First-principles data

An In atom (neighbours O at 2.10, 2.16, 2.22, 2.23, 2.24 and 2.27 Å; nearest metal Zn at 3.09 Å; 5.0 Å from the defect) at an O vacancy (charge +1; the missing O was bonded to 2 In, 1 Ga and 1 Zn; nearest metals Ga at 1.9 Å, Zn at 2.0 Å, In at 2.2 Å, In at 2.3 Å and In at 3.7 Å) in amorphous phase of InGaZnO₄ (270 K/ps quench) was studied in HSE06 on r2SCAN geometries (remark: a learned potential made the glass; it may ionize in a larger cell; this form is never the stable one in HSE06), where its net s spin on the atom (in its PAW sphere) equals 0.009 electrons, its net p spin on the atom (in its PAW sphere) equals 0.003 electrons and its net d spin on the atom (in its PAW sphere) equals 0.001 electrons.